Calculated properties

Ni3AgAs2Se2 (#164) (no spin) was studied in DFT-r2SCAN, where its bulk modulus equals 108 GPa.